Computed values

When Fe on Ga's site next to Li on Ga's site in wurtzite GaN (space group P63mc) (charge -2, spin 5/2, about Cs symmetry, nucleus: Ga with 4 N at 1.93 to 1.96 Å, 3.21 Å from the atom with the most spin, mean of 2 alike) is calculated with hybrid DFT (HSE06), the ⁶⁹Ga quadrupole coupling constant is -5.96 MHz, the asymmetry parameter η is 0.42, the spin-up minus spin-down electron count in the atom's Voronoi cell is 0.009 electrons, the site-projected net spin of s character (PAW sphere) is 0.002 electrons, the Np↑ − Np↓ in the atom's PAW sphere is 0.004 electrons and the d-orbital spin population in the atom's PAW sphere is 0.004 electrons.